formula  space group  case  theory  remark  result
CuB2C8N8  C2/m  sheet, 2 layers  r2SCAN+D3(BJ)-ATM  -  net magnetic moment μ 0.05 μB/atom
cobalt aluminum germanide (Co6Al5Ge)  Cmmm  (010) facet, 12.0 Å thick  BEEF-vdW  -  net magnetic moment μ 0.00 μB/atom
lanthanum nickel gold arsenide (La2Ni3AuAs4)  P-4m2  neutral antisite nickel on the gold sublattice, 40-atom simulation cell, with respect to the elemental phases  rSCAN  doubtful: it includes the strain energy of another functional's geometry  E_f -0.81 eV
TbPt2In intermetallic  P63/mmc  -  r2SCAN  -  volume per atom 20.3 A^3/atom
Mg2AuIn intermetallic  P4/mmm  substitutional calcium on the magnesium site, on 1 of 16 sublattice sites  r2SCAN  -  substitution energy -0.50 eV
SnCdAg2S3Se  Cm  -  PBEsol  -  volume per atom 24.5 A^3/atom
Sn2Cd6S4Te3Se  Fmm2  -  PET-OMat-S (machine-learned potential)  -  enthalpy of formation -0.38 eV atom⁻¹
AlSiP3  Pnma  (100) surface, 8.8 Å film  HSE06  doubtful: the cells may differ in a second way, such as a distortion that only some of them made, so their differences needn't come from the stated change  calculated E_gap 1.10 eV
aluminum telluride (Al2Te3)  Cc  (010) facet, 12.7 Å thick  sX-LDA  -  E_vac − E_CBM 4.14 eV
cadmium zinc telluride (CdZn4Te5)  Cm  (010) facet, 6.5 Å thick  sX-LDA  -  ionization energy 5.86 eV
In4AsP3S8Se8  C2  -  HSE06  doubtful: it includes the strain energy of another functional's geometry  mixing energy relative to InPS2Se2 and InAsS2Se2 in the C2 structure 0.561 meV/atom
Au3AgCa2Ge2S8  P2  -  sX-LDA  -  calculated E_gap 1.60 eV
Fe4PtPd2Ni3 intermetallic  P4mm  (110) facet, 7.4 Å thick  HSE06  doubtful  WF 4.40 eV
In4S3Se3  Cm  neutral indium vacancy (site 3 of 4), 30-atom simulation cell, with respect to the elemental phases  HSE06  -  E_f 4.34 eV
lead zirconium oxide (PbZrO3)  R-3  -  PBEsol  doubtful: it relaxed to a cell whose proportions differ from the given one's by over 8%  harmonic mean of the directional hole effective masses 1.112 mₑ
CuSbTe  Pnma  substitutional manganese on the copper site, on 1 of 8 sublattice sites  BEEF-vdW  doubtful  substitution energy 0.45 eV